First-principles data

IrFeV₃Ta₃ in R3, #146 was studied in DFT (r2SCAN), where its D(E) averaged from about 0.4 eV below to about 0.4 eV above EF equals 0.689 states/eV per atom, its polycrystalline shear modulus in the Voigt-Reuss-Hill approximation equals 114.7 GPa, its polycrystalline Young's modulus (Hill) equals 296.9 GPa, its mixing energy relative to V₆FeIr and Ta₆FeIr in the Pm3̄ structure equals 29.57 meV/atom, its VRH Poisson's ratio equals 0.294 and its longitudinal sound speed in the polycrystalline material equals 5.444 km/s.
ZrHf₃Cl₈ in Cm, #8 was studied in MACE-MPA-0+D3(BJ) (machine-learned potential) (remark: doubtful: it relaxed to a cell whose proportions differ from the given one's by over 8%), where its formation energy equals -1.77 eV/atom.